Calculated properties

compound  space group  case  method  remark  result  measured
Al2AgS3I  Cm, monoclinic  -  DFT-HSE06  -  volume 24.9 Å³ per atom  -
SnPt6Co  P4/mmm, tetragonal  -  AM05  -  formation energy -0.18 eV per atom  -
CrB-type WB  -  uniaxial strain ε = -1.6% along [010]  DFT (LDA)  -  calculated band gap 0.00 eV  unstrained WB (β, orthorhombic Bf CrB-type, Cmcm): band gap 0 eV (metallic, no gap)
FeCo2Nb  P4/mmm, tetragonal  -  DFT-PBEsol  not the ground state  density of states within about 0.2 eV of the Fermi level 0.875 states/eV per atom; mean Fermi velocity 3.127 10⁵ m/s; spin polarisation near the Fermi level -24.76 %; shear modulus (Hill average) 76.05 GPa; Young's modulus (Hill average) 203.9 GPa; elastic constant C11 278.5 GPa  -
Fe5PtCo  R3m, rhombohedral  -  DFT-PBEsol  -  calculated band gap 0.00 eV  -
CO  Pnma, orthorhombic  under 2 GPa  DFT (LDA)  doubtful  hole mass (harmonic mean over directions) 3.659 m_e  -
HfN  P-62m, hexagonal  ε_biax = -1.5% in the (0001) plane  SOGGA  doubtful: the average over energy may be far from the value at the Fermi level itself, and can even change the other way  density of states within about 0.2 eV of the Fermi level 0.536 states/eV per atom  -
GeH3Cl  Cmc21, orthorhombic  under 2 GPa  HSE06+BSE  -  binding energy of the lowest direct exciton 0.975 eV; energy of the lowest bright exciton 5.148 eV; refractive index at 589 nm with excitons 1.976  -